Within LDA, BiMgN4SbZn in Pc (remark: doubtful: it includes the strain energy of another functional's geometry) is found to have a ΔE_mix vs. Pmn21 Mg2BiSbN4 and Pmn21 Zn2BiSbN4 of 3.992 meV atom⁻¹.